Computed values

1. β-Si3N4(0001) with 6.0 NH2 and 6.0 NH per nm², Zn atom (bonded to 2 C, and to N of the surface) of intact adsorbed ZnMe2, coverage 0.67 per nm²: r²SCAN+rVV10 bond length Zn-C 1.96 Å, bond length Zn-N (to the surface) 2.20 Å, height above the adsorbate-free surface's top heavy atom 1.9 Å
2. non-crystalline In–Ga–Zn oxide with [In]:[Ga]:[Zn] = 1:4:1, O atom (bonded to 2 Ga and 1 Zn at 1.84 to 2.02 Å), quenched, defect-free, sample ID 1: HSE06 on r²SCAN geometries (remark: such values missed their lab check; a learned potential made the glass) quadrupole coupling C_Q of ¹⁷O 4.95 MHz
3. [VO2F(OH)]⁻ + HF = [VO2F2]⁻ + H2O (aqueous): LC-ωPBE-D3(BJ)/SMD//B3LYP-D4 with no outer waters (remark: not checked against measurements, and ωB97M-V/SMD's mean absolute error on binding constants is 8.1 log units) log10 of the equilibrium constant at 25 °C 7.2
4. gas-phase abstraction Rh(acac)(cod) + H → Rh(CH3C(O)CHC(CH2)O)(cod) + H2, acac: acetylacetonate, cod: 1,5-cyclooctadiene: PBE0-D3(BJ)//ωB97X-D3(BJ) (remark: the same calculation in ωB97M-V missed its lab check on activation energies) activation enthalpy at 298 K (from separated reactants, doublet path) 14.4 kJ/mol
5. solution-phase reaction Si(OH)3(NH2) + H3PO4 → NH3 + Si(OH)3(OP(O)(OH)2) with water as the solvent, pure water as a continuum only, non-dissociated solutes at 1 mol/L: r²SCAN-D4/SMD//B3LYP-D4 (remark: checked against only a few measurements) Gibbs energy of reaction at 25 °C -38.9 kJ/mol
6. reaction Ru(hfac)* → Ru* + hfac* on Ru(0001), hfac: hexafluoroacetylacetonate: optB88-vdW//rev-vdW-DF2 (remark: this method puts whole depositions too far uphill) reaction energy (each species adsorbed separately) -0.12 eV
7. ordered Hf0.5Zr0.5O2 (Cmmm), substitutional Cr on the Hf site, under the most favourable growth conditions for the dopant, Δμ_Cr = -4.49 eV and Δμ_Hf = -9.21 eV relative to the elemental phases: r²SCAN with HSE06 band edges (remark: the host itself is unstable; the chemical potentials are unsure; not checked against measurements) formation energy with Fermi level at valence band top (charge +2) -0.72 eV, formation energy with Fermi level at valence band top (charge +1) 0.05 eV, formation energy with Fermi level at valence band top (charge 0) 1.18 eV, formation energy with Fermi level at valence band top (charge -1) 2.81 eV, formation energy with Fermi level at valence band top (charge -2) 7.37 eV, formation energy with Fermi level at valence band top (charge -3) 12.47 eV
8. amorphous InGaZnO4, Zn atom (bonded to 3 O; to 4 O without the defect; 2.55 Å from the defect) at an O vacancy holding two H (charge +2; as one H on metal and a hydroxyl; the missing O was bonded to 2 Ga and 1 Zn; nearest metals Ga at 1.8 Å, Ga at 1.9 Å, Zn at 2.5 Å, Zn at 3.9 Å and Ga at 3.9 Å): r2SCAN (remark: such values missed their lab check; a learned potential made the glass) quadrupole coupling C_Q of ⁶⁷Zn -51.2 MHz, field-gradient asymmetry η 0.80
9. polar Pca2_1 ZrO2(001) slab between the (110) faces of two vanadium electrodes shorted together, 8 cation layers in the film, V (bcc, Im-3m) strained to the film's in-plane lattice, sharp-interface monodomain model, P defined with respect to cubic fluorite: r²SCAN+rVV10 (remark: not checked against measurements; a band edge is near the Fermi level in r2SCAN+rVV10, so carriers may spill into the film) out-of-plane electric field in the film (negative if it opposes the polarization) -3.7 MV/cm
10. amorphous Ga-Zn-O with Ga:Zn = 1:5, O atom (bonded to 2 Ga and 2 Zn at 1.93 to 2.12 Å), quenched, defect-free, sample ID 2: HSE06 on r²SCAN geometries (remark: such values missed their lab check; a learned potential made the glass) quadrupole coupling C_Q of ¹⁷O 2.54 MHz
11. the reaction Al(dmap)Cl* → Al(dmap)* + Cl* on Al-terminated θ-CuAl2(001), dmap: 1-dimethylamino-2-propoxide: harmonic transition-state theory on rev-vdW-DF2 (remark: this method missed its lab check on barriers; the surface itself rearranges; an earlier saddle may be higher) log10 of the forward rate constant in s⁻¹ (200 °C) 7.1, log10 of the forward rate constant in s⁻¹ (300 °C) 8.0, log10 of the forward rate constant in s⁻¹ (400 °C) 8.7, log10 of the backward rate constant in s⁻¹ (300 °C, per site at unit coverages) 10.8
12. gas-phase reaction ZnCl(hfac) → ZnCl + hfac, hfac: hexafluoroacetylacetonato: PBE0-D3(BJ) Zn-O distance to the leaving ligand in the reactant 1.933 Å, total Wiberg-Mayer bond order to the leaving ligand 0.41, Bader charge on the leaving ligand in the reactant -0.68 e, electronic dissociation energy to unrelaxed fragments 448 kJ/mol